Simulation summary

| crystal | space group | system | functional | remark | result |
|---|---|---|---|---|---|
| SiGe | Imm2 | +2% (001) biaxial strain, out-of-plane dimension fixed | PBE | - | frequency of the lowest Γ-point optical mode (negative values denote imaginary frequencies) 63.85 cm-1 |
| CaZnSeTe | P3m1 | - | PBEsol | - | density 4.107 g/cm³; average nearest-neighbor distance 2.585 angstrom; a 4.471 angstrom; length of lattice vector c 7.288 angstrom; average distance from the Ca site to its 4 nearest neighbors 2.834 angstrom |
| K4Cl3Br | Pmmm | under biaxial strain of +1.2% in the (010) plane | LDA | - | average volume per atom 25.6 Å³ per atom |
| GaAl7P8 | Pm | - | PET-MAD-S 1.6 (machine-learned potential) | without LO-TO splitting | top zone-centre optical mode 435 cm-1 |